Computed values

the reaction SiHN(CH3)2* → N(CH3)2* + SiH* on W(110) | RPBE//rev-vdW-DF2 | reaction barrier measured from the adsorbed reactant: 0.18 eV
elementary step *HI → *H + *I on Mo(321) | RPBE//rev-vdW-DF2 (remark: the saddle is mainly another motion than the bond's breaking) | reaction barrier measured from the adsorbed reactant: 0.09 eV | transition-state energy referenced to the vapor-phase reactant: -0.33 eV
the reaction CH2C(O)CHC(CH)O* → CH2C(O)CHC(C)O* + H* on Ru(10-11) | r2SCAN+rVV10//rev-vdW-DF2 (remark: the same calculation in rev-vdW-DF2 missed its lab check) | reaction barrier measured from the adsorbed reactant: 0.46 eV
H transfer from adsorbed CH2NCH2 to the Mo/Si-terminated tetragonal MoSi2(110) surface to give CH2NCH* and H* | rev-vdW-DF2 (remark: this method missed its lab check) | reaction barrier measured from the adsorbed reactant: 0.56 eV
reaction Ni(dmap)* → Ni(CH3N(CH3)CH2C(CH3)O)* + H* on Ni/Si-terminated NiSi(010) (axes b < a < c), dmap: 1-dimethylamino-2-propoxide | rev-vdW-DF2 (remark: this method missed its lab check; the barrier may be too low, as DFT didn't follow the whole path) | reaction barrier measured from the adsorbed reactant: 1.50 eV
the reaction Ni(CH2CHCH2)(Cp)* → Ni(CH2CHCH2)* + (Cp)* on Al/Ni-terminated NiAl(110) | RPBE//rev-vdW-DF2 (remark: the saddle is mainly another motion than the bond's breaking; the reactant is unbound in this method, so this means little) | reaction barrier measured from the adsorbed reactant: 1.77 eV
the reaction CH2N* → CH2* + N* on Al-terminated RuAl(100) | r2SCAN+rVV10//rev-vdW-DF2 (remark: the same calculation in rev-vdW-DF2 missed its lab check) | reaction barrier measured from the adsorbed reactant: 1.86 eV
*CHCHCHCHCHC → *CHCHCCHCHC + *H over Co(0001) | r2SCAN+rVV10//rev-vdW-DF2 (remark: the same calculation in rev-vdW-DF2 missed its lab check; its magnetic state may differ from rev-vdW-DF2's) | reaction barrier measured from the adsorbed reactant: 0.75 eV
reaction Pt(acac)* → Pt(CH3C(O)CHC(CH2)O)* + H* on Si-terminated PtSi(011) (axes b < a < c), acac: acetylacetonate | optB88-vdW//rev-vdW-DF2 (remark: the same calculation in rev-vdW-DF2 missed its lab check; the barrier may be too low, as DFT didn't follow the whole path) | reaction barrier measured from the adsorbed reactant: 1.13 eV
formation of SiCl* and Me-amd* from SiClN(C(CH3)(NCH3))(CH3)* on the Ni-terminated (100) facet of δ-Ni2Si (indexed with b < a < c), Me-amd: N,N'-dimethylacetamidinate | r2SCAN+rVV10//rev-vdW-DF2 (remark: the same calculation in rev-vdW-DF2 missed its lab check) | reaction barrier measured from the adsorbed reactant: 0.70 eV
CH2NCH* ⟶ CH2N* + CH* dissociation on the mixed Ru/Si-terminated (110) facet of RuSi (CsCl type) | rev-vdW-DF2 (remark: this method missed its lab check) | reaction barrier measured from the adsorbed reactant: 0.99 eV
dissociation of adsorbed C2H2 into 2 adsorbed CH on Ir(211) | RPBE//rev-vdW-DF2 | reaction barrier measured from the adsorbed reactant: 1.09 eV | transition-state energy referenced to the vapor-phase reactant: -1.47 eV